Computed values

1. Ge₂Pt₆Si [P6̄, no. 174]: r2SCAN meta-GGA (remark: doubtful: the cell and its end members may not have kept one structure) Pt₂Si–Pt₂Ge mixing energy (P6̄2m endmembers as reference) 4.106 meV/atom